Calculated properties

We ran DFT-LDA on CdHgSeTe in P3m1 and found that its G_VRH is 14.11 GPa, its polycrystalline Young's modulus (Hill) is 38.74 GPa, its single-crystal elastic constant C11 is 70.11 GPa, its single-crystal elastic constant C12 is 43.34 GPa, its single-crystal elastic constant C13 is 36.29 GPa and its single-crystal elastic constant C33 is 84.16 GPa.

We ran vdW-DF on zinc cadmium oxide (Zn3CdO4) in P-43m (remark: doubtful: the result may have an error that comes from the set-up or the analysis) and found that its G_VRH is 17.97 GPa, its polycrystalline Young's modulus (Hill) is 50.68 GPa, its Poisson's ratio ν_H in the Hill approximation is 0.410, its longitudinal sound speed in the polycrystalline material is 4.617 km s⁻¹, its transverse elastic wave velocity in the polycrystal is 1.803 km s⁻¹ and its θ_D from elastic constants is 252.5 K.

We ran RPBE on scandium aluminum nitride (Sc3AlN4) in Pm-3m and found that its G_VRH is 149.8 GPa, its polycrystalline Young's modulus (Hill) is 356.6 GPa, its formation energy referenced to the Fm-3m phases of ScN and AlN is 126.0 meV/atom, its Poisson's ratio ν_H in the Hill approximation is 0.190, its longitudinal sound speed in the polycrystalline material is 9.825 km s⁻¹ and its transverse elastic wave velocity in the polycrystal is 6.075 km s⁻¹.

When yttrium gallium aluminum nitride (YGaAlN3) in Cc is calculated with PET-OMat-S+D3(BJ) (machine-learned potential), the G_VRH is 69.27 GPa and the polycrystalline Young's modulus (Hill) is 181.7 GPa.

When CrFe2 intermetallic in Fmmm is calculated with PET-OMat-S (machine-learned potential) (remark: not the ground state), the G_VRH is 94.96 GPa and the polycrystalline Young's modulus (Hill) is 236.1 GPa.

We ran PET-MAD-S 1.6 (machine-learned potential) on strontium tantalum carbide (SrTa3C6) in R3m and found that its G_VRH is 37.90 GPa, its polycrystalline Young's modulus (Hill) is 106.0 GPa, its single-crystal elastic constant C11 is 292.6 GPa, its single-crystal elastic constant C12 is 149.8 GPa, its single-crystal elastic constant C13 is 126.1 GPa and its single-crystal elastic constant C33 is 214.3 GPa.

We ran GGA-PBE on Cd2Zn2SSeTe2 in Pmm2 and found that its G_VRH is 18.54 GPa, its polycrystalline Young's modulus (Hill) is 48.98 GPa, its ω_max(Γ) of the simulation cell is 254.2 cm^-1, its formation energy referenced to the Pmm2 phases of Cd4SSeTe2 and Zn4SSeTe2 is 12.65 meV/atom, its Poisson's ratio ν_H in the Hill approximation is 0.321 and its longitudinal sound speed in the polycrystalline material is 3.663 km s⁻¹.

We ran MACE-MPA-0 (machine-learned potential) on Ni2GeSi in Pmn21 and found that its G_VRH is 63.50 GPa and its polycrystalline Young's modulus (Hill) is 166.6 GPa.

When TiHfCSi in Pmn2_1 is calculated with SevenNet-0 (machine-learned potential) (remark: doubtful: it relaxed to a cell whose proportions differ from the given one's by over 8%), the G_VRH is 64.38 GPa, the polycrystalline Young's modulus (Hill) is 168.4 GPa, the Poisson's ratio ν_H in the Hill approximation is 0.308, the longitudinal sound speed in the polycrystalline material is 5.599 km s⁻¹, the transverse elastic wave velocity in the polycrystal is 2.948 km s⁻¹ and the θ_D from elastic constants is 398.6 K.

We ran PET-OMat-S (machine-learned potential) on GaScAl2N4 in Pm and found that its G_VRH is 85.21 GPa, its polycrystalline Young's modulus (Hill) is 218.5 GPa and its ω_max(Γ) of the simulation cell is 737.4 cm^-1.

We ran PET-OMat-S (machine-learned potential) on PdNiGeSi in P21/m and found that its G_VRH is 48.83 GPa and its polycrystalline Young's modulus (Hill) is 130.6 GPa.

When PbSn3SeS3 in P4/mmm is calculated with GGA-PBEsol, the G_VRH is 31.52 GPa, the polycrystalline Young's modulus (Hill) is 80.57 GPa, the ω_max(Γ) of the simulation cell is 145.8 cm^-1, the Poisson's ratio ν_H in the Hill approximation is 0.278, the longitudinal sound speed in the polycrystalline material is 4.080 km s⁻¹ and the transverse elastic wave velocity in the polycrystal is 2.262 km s⁻¹.